DFT results

GaN, point defect Irᵢ, charge +2, spin 1/2, about Cs symmetry, nucleus: Ga with 3 N at 1.86 to 2.08 Å and 1 Ir at 2.33 Å, 2.33 Å from the atom with the most spin, mean of 2 alike | r²SCAN on HSE06 geometries (remark: this charge is never the stable one; the isotropic part lacks core polarization; in a test radical the isotropic part was over 25% off the all-electron value) | Fermi contact term for ⁶⁹Ga: -6.52 MHz | dipolar hyperfine coupling T(⁶⁹Ga) (A∥ = A_iso + 2T): 1.95 MHz
beta-Ga2O3 (C2/m), Tc on Ga's site, charge +1, spin 3/2, on the Ga site with 6 O at a mean 2.00 Å, about Cs symmetry, nucleus: Ga with 4 O at 1.82 to 1.86 Å, 3.38 Å from the atom with the most spin, mean of 2 alike, the lower in isotropic coupling's size of 2 such | DD-PBE0 on HSE06 geometries (remark: the isotropic part lacks core polarization) | Fermi contact term for ⁶⁹Ga: 9.96 MHz | dipolar hyperfine coupling T(⁶⁹Ga) (A∥ = A_iso + 2T): 1.08 MHz